| crystal | symmetry | theory | remark | ΔH_mix relative to CoSeBr (C2/m) and CoSeCl (C2/m) [meV per atom] |
|---|---|---|---|---|
| Co4Se4Br3Cl | P1 | HSE06 hybrid DFT | doubtful: it includes the strain energy of another functional's geometry | 1.137 |
| triclinic Co2Se2BrCl | #2 | DFT-LDA | doubtful: it includes the strain energy of another functional's geometry | 1.476 |